First-principles data

r2SCAN predicts that Tl3Na [Fm-3m] has a formation energy of -0.08 eV/atom. r2SCAN gives HfCo2P2 [Pnma] a largest atomic moment of 0.87 μB, a magnetisation of 0.29 T, a size of the spin polarisation at Fermi level of 40 % and a lead of parallel spins over the best other order of 11 meV per magnetic atom. r2SCAN+U predicts that Co2(PO4)(OH) [Pnnm] has a net magnetic moment of 0.00 μB/atom. r2SCAN+U predicts that MnF3 [C2/c] has a calculated least direct gap of 0.65 eV. HSE06 predicts that PtPdCsSe3 [C2/m] has a calculated band gap of 1.82 eV. PBE predicts that Pd2GdSi2 [I4/mmm] has a net magnetic moment of 0.00 μB/atom. r2SCAN gives Li9Ir5Ga4 [P-3m1] a volume of 13.1 Å³/atom. AFQMC on the volume (against r2SCAN+rVV10) gives LiF a correction by AFQMC to the volume of 2.3 %.